Simulation summary

Within r2SCAN meta-GGA, In$_4$AlP$_3$Sb$_2$ (Imm2, orthorhombic) (at 8 gigapascals) is found to have a lowest q = 0 optical phonon frequency ν$_{opt}$ (minus sign if imaginary) of 14.34 1/cm.